Computed values

[LDA (VWN)] NiTe (nickel monotelluride) [#166], two-dimensional (2D) nanosheet, 1 layer: near-Fermi-level density of states (DOS, window half-width ≈ 0.2 eV) = 0.818 states/eV per atom
[DFT-PBE] HfTa₃(010) slab [#65], 7.1 Å film: near-Fermi-level density of states (DOS, window half-width ≈ 0.2 eV) = 1.572 states/eV per atom